| crystal | case | theory | remark | thermochemical reaction threshold ΔE(0 K) [eV] |
|---|---|---|---|---|
| the gas-phase ion-pair formation e⁻ + SnCl4(NMe3) → SnCl4⁻ + NMe3⁺ + e⁻ | - | ωB97M-V//ωB97X-D3(BJ) | not checked against measurements | 6.10 |
| reaction SeCl(NCO)(g) + e⁻ → SeCl⁺(g) + NCO⁻(g) + e⁻ | - | CCSD(T)//ωB97X-D3(BJ) | not checked against measurements | 8.24 |
| electron-attachment-induced cleavage of vapor-phase IrI3 into neutral IrI2 and the atomic iodine anion | - | PBE0-D3(BJ)//ωB97X-D3(BJ) | not checked against measurements; a ground state's spin is unsure | -1.50 |
| gas-phase ion-pair formation e⁻ + AlMe(PH3) → Al(PH3)⁺ + CH3⁻ + e⁻ | - | B2GP-PLYP-D3(BJ)//ωB97X-D3(BJ) | not checked against measurements | 8.14 |
| gas-phase dissociative ionization e⁻ + PMe2 → PMe⁺ + CH3 + 2 e⁻ | - | ωB97M-V//ωB97X-D3(BJ) | not checked against measurements | 11.62 |
| the gas-phase dissociative ionization e⁻ + MoCl3(PMe3)2 → MoCl3(PMe3) + PMe3⁺ + 2 e⁻ | - | ωB97M-V//ωB97X-D3(BJ) | not checked against measurements; a ground state's spin is unsure | 9.28 |
| electron-impact ion-pair formation from gas-phase FeBr(CO)$_{3}$ giving Fe(CO)$_{3}$⁺ and Br⁻ | - | PBE0-D3(BJ)//ωB97X-D3(BJ) | not checked against measurements; a ground state's spin is unsure | 6.79 |
| gas-phase dissociative ionization e⁻ + GaMe2(SH) → GaMe(SH)⁺ + CH3 + 2 e⁻ | - | r2SCAN-D4//ωB97X-D3(BJ) | not checked against measurements | 9.65 |
| the gas-phase dissociative electron attachment e⁻ + CoClBr2 → CoBr2⁻ + Cl | - | CCSD(T)//ωB97X-D3(BJ) | not checked against measurements; some of this molecule's thresholds have a large triples correction | -0.72 |
| electron-impact ion-pair formation from gas-phase BH$_{3}$(OH$_{2}$) giving BH$_{2}$(OH$_{2}$)⁺ and H⁻ | - | r2SCAN-D4//ωB97X-D3(BJ) | not checked against measurements | 9.31 |
| the gas-phase dissociative electron attachment e⁻ + AgCl(CO) → Ag(CO) + Cl⁻ | - | r2SCAN-D4//ωB97X-D3(BJ) | not checked against measurements | 0.82 |
| reaction As(NH$_{2}$)$_{3}$(g) + e⁻ → As(NH$_{2}$)$_{2}$(g) + NH$_{2}$⁺(g) + 2e⁻ | - | B2GP-PLYP-D3(BJ)//ωB97X-D3(BJ) | not checked against measurements | 14.04 |
| gas-phase ion-pair formation e⁻ + RhCp(CO)(PMe3) → RhCp(PMe3)⁻ + CO⁺ + e⁻ | - | ωB97M-V//ωB97X-D3(BJ) | not checked against measurements | 15.85 |
| the gas-phase ion-pair formation e⁻ + Ti(O)H → TiH⁺ + O⁻ + e⁻ | - | CCSD(T)//ωB97X-D3(BJ) | not checked against measurements; some of this molecule's thresholds have a large triples correction | 12.43 |
| gas-phase ion-pair formation e⁻ + AcOtBu → tBu⁺ + OAc⁻ + e⁻ | parent molecule: tert-butyl acetate | B2GP-PLYP-D3(BJ)//ωB97X-D3(BJ) | not checked against measurements | 7.20 |
| gas-phase dissociative ionization e⁻ + Ru(iPrCp) → Ru⁺ + iPrCp + 2 e⁻ | - | ωB97M-V//ωB97X-D3(BJ) | not checked against measurements; an atom's spin-orbit lowering may be too small | 10.18 |
| gas-phase dissociative ionization e⁻ + ZnH(NHtBu) → Zn(NHtBu) + H⁺ + 2 e⁻ | - | r2SCAN-D4//ωB97X-D3(BJ) | not checked against measurements | 17.01 |
| gas-phase electron-impact dissociative ionization e + Mo(OH)$_{3}$ → Mo(OH)$_{2}$⁺ + OH + 2e | - | ωB97M-V//ωB97X-D3(BJ) | not checked against measurements | 11.51 |
| gas-phase dissociative ionization e⁻ + Me-amd → CH3NCNCH3 + CH3⁺ + 2 e⁻ | parent molecule: the neutral radical of the N,N'-dimethylacetamidinato ligand | PBE0-D3(BJ)//ωB97X-D3(BJ) | not checked against measurements | 11.20 |
| gas-phase ion-pair formation e⁻ + ZnH(SMe) → Zn(SMe)⁺ + H⁻ + e⁻ | - | B2GP-PLYP-D3(BJ)//ωB97X-D3(BJ) | not checked against measurements | 10.45 |
| the gas-phase dissociative electron attachment e⁻ + Pt(OH) → Pt⁻ + OH | - | ωB97M-V//ωB97X-D3(BJ) | not checked against measurements | 1.19 |
| VO⁻ formation through loss of neutral OH in DEA to gaseous VO(OH) | - | r2SCAN-D4//ωB97X-D3(BJ) | not checked against measurements | 3.40 |
| gas-phase dissociative ionization e⁻ + Si(OMe)3(OAc) → Si(OMe)2(OAc) + OCH3⁺ (rearranged) + 2 e⁻ | - | PBE0-D3(BJ)//ωB97X-D3(BJ) | not checked against measurements | 12.07 |
| gas-phase dissociative ionization e⁻ + AlMe2(vinyl) → AlMe(vinyl)⁺ + CH3 + 2 e⁻ | - | CCSD(T)//ωB97X-D3(BJ) | not checked against measurements | 9.80 |